Computed values

| Compound | Space group | Theory | Volume [Å³ per atom] |
|---|---|---|---|
| W-Ni-Mg compound WNi<sub>3</sub>Mg<sub>2</sub> | P4/mmm | PBEsol | 13.3 |